Simulation summary

compound  space group  functional  remark  enthalpy of formation [eV atom⁻¹]
Mg₂PbGeO₄  Cm  PBEsol+D3(BJ)  doubtful: it includes the strain energy of another functional's geometry  -1.7
Si₇C₅Ge₂  R3m  DFT (r2SCAN)  doubtful: it includes the strain energy of another functional's geometry  0.1
CsAuS₂  Cmcm  DFT (r2SCAN)  -  -0.7
WMoRuIr₅  Pmm2  DFT (r2SCAN)  -  -0.3
GeSb2S4  R3m  rev-vdW-DF2  -  -0.3
Fe₂NiPd  P4/nmm  DFT-PBEsol  -  0.0
LaOsAl4  Pmma  vdW-DF  doubtful: it includes the strain energy of another functional's geometry  -0.5
Sc₃BiSe₂  Immm  PET-OMAD-S (machine-learned potential)  -  -1.3
HfPdNiAl  P63mc  rSCAN  -  -0.7
BaTiBi₂  Cmcm  DFT (r2SCAN)  -  -0.6
TiPtSi₂  Pmmm  PET-OMat-S (machine-learned potential)  doubtful: it relaxed to a cell whose proportions differ from the given one's by over 8%  -0.6
Co2Ni3PtGe6  Pm  MACE-MPA-0 (machine-learned potential)  -  -0.2
In₆P₃BiSb₂  P3m1  DFT-PBEsol  -  0.0
Nb₅Fe₄Au  P4/mmm  MACE-MPA-0 (machine-learned potential)  -  0.0
Li3Au8  C2/m  MS-PBEl  doubtful: it includes the strain energy of another functional's geometry  -0.4
VMn₈  I4/mmm  PET-OMat-S (machine-learned potential)  -  0.0
Zr₂Ni₁₂Si₇  P3̄  MACE-MPA-0 (machine-learned potential)  -  -0.7
ZrScGa4  P6/mmm  DFT (r2SCAN)  -  -0.6
Ga₂Al₄N₃P₃  P3m1  DFT-PBEsol  -  -0.6
Sn2Si2CGe3  Cmm2  DFT (LDA)  -  0.3
RbRuS₂  C2/c  DFT-PBEsol  -  -0.7
Rb₂AuBi  Cmcm  DFT-PBEsol  -  -0.4
Ag₂Se₃  R3̄m  r²SCAN+D3(BJ)  -  0.0
Zn₂HgS₂Te  I4̄m2  hybrid DFT (HSE06)  doubtful: it includes the strain energy of another functional's geometry  -0.5